Simulation summary

Crystal	Case	Functional	Remark	¹¹⁵In NMR quadrupolar coupling parameter C_Q [MHz]
amorphous 4:1:1 indium-gallium-zinc oxide	In atom (bonded to 5 O; to 6 O without the defect; 2.77 Å from the defect) at an O vacancy (charge +2; the missing O was bonded to 3 In and 1 Ga; nearest metals Ga at 1.6 Å, In at 2.1 Å, In at 2.5 Å, In at 2.8 Å and In at 3.3 Å)	HSE06 on r2SCAN geometries	such values missed their lab check, which had only other elements; a learned potential made the glass	-131